| crystal | space group | theory | result |
|---|---|---|---|
| ThRb2I2Cl4 | No. 139 | r²SCAN + SOC | VB spin splitting 0.00 meV; k-linear spin-splitting coefficient of the valence band 0.00 eV Å; energy separation of the spin-split conduction bands 0.00 meV; conduction-band spin-splitting constant α 0.00 eV Å |
| MgAg2SiS4 | No. 82 | r²SCAN + SOC | VB spin splitting 22 meV; energy separation of the spin-split conduction bands 0.00 meV |
| C15H10ClNO | No. 2 | r²SCAN + SOC | VB spin splitting 0.00 meV; k-linear spin-splitting coefficient of the valence band 0.00 eV Å; energy separation of the spin-split conduction bands 0.00 meV; conduction-band spin-splitting constant α 0.00 eV Å |
| Al6Ba2O11 | No. 58 | r²SCAN + SOC | VB spin splitting 0.00 meV; k-linear spin-splitting coefficient of the valence band 0.00 eV Å; energy separation of the spin-split conduction bands 0.00 meV; conduction-band spin-splitting constant α 0.00 eV Å |
| Mg2NaRbP2 | No. 99 | r²SCAN + SOC | VB spin splitting 0.00 meV; energy separation of the spin-split conduction bands 0.00 meV |
| C14H14Cl2N4Pb | No. 13 | r²SCAN + SOC | VB spin splitting 0.00 meV; k-linear spin-splitting coefficient of the valence band 0.00 eV Å; energy separation of the spin-split conduction bands 0.00 meV; conduction-band spin-splitting constant α 0.00 eV Å |
| Rh3LiRb2F12 | No. 166 | r²SCAN + SOC | VB spin splitting 0.00 meV; k-linear spin-splitting coefficient of the valence band 0.00 eV Å; energy separation of the spin-split conduction bands 0.00 meV; conduction-band spin-splitting constant α 0.00 eV Å |
| SrRb2As2O7 | No. 15 | r²SCAN + SOC | VB spin splitting 0.00 meV; k-linear spin-splitting coefficient of the valence band 0.00 eV Å; energy separation of the spin-split conduction bands 0.00 meV; conduction-band spin-splitting constant α 0.00 eV Å |
| Ra3SiO5 | No. 140 | r²SCAN + SOC | VB spin splitting 0.00 meV; k-linear spin-splitting coefficient of the valence band 0.00 eV Å; energy separation of the spin-split conduction bands 0.00 meV; conduction-band spin-splitting constant α 0.00 eV Å |
| Zn2LaPN4 | No. 121 | r²SCAN + SOC | VB spin splitting 0.00 meV; energy separation of the spin-split conduction bands 0.00 meV |
| ZrHgTlF7 | No. 63 | r²SCAN + SOC | VB spin splitting 0.00 meV; k-linear spin-splitting coefficient of the valence band 0.00 eV Å; energy separation of the spin-split conduction bands 0.00 meV; conduction-band spin-splitting constant α 0.00 eV Å |
| TlAsO4 | No. 63 | r²SCAN + SOC | VB spin splitting 0.00 meV; k-linear spin-splitting coefficient of the valence band 0.00 eV Å; energy separation of the spin-split conduction bands 0.00 meV; conduction-band spin-splitting constant α 0.00 eV Å |
| Ag2NbO2(PO4) | C2/m | r²SCAN + SOC | VB spin splitting 0.00 meV; k-linear spin-splitting coefficient of the valence band 0.00 eV Å; energy separation of the spin-split conduction bands 0.00 meV; conduction-band spin-splitting constant α 0.00 eV Å |
| Rb2LaGaO4 | I-4 | r²SCAN + SOC | VB spin splitting 52 meV; energy separation of the spin-split conduction bands 0.00 meV |
| Li2SO4 | Cmcm | r²SCAN + SOC | VB spin splitting 0.00 meV; k-linear spin-splitting coefficient of the valence band 0.00 eV Å; energy separation of the spin-split conduction bands 0.00 meV; conduction-band spin-splitting constant α 0.00 eV Å |
| YCeAsO2 | No. 107 | r²SCAN + SOC | VB spin splitting 39 meV; k-linear spin-splitting coefficient of the valence band 0.62 eV Å; energy separation of the spin-split conduction bands 82 meV |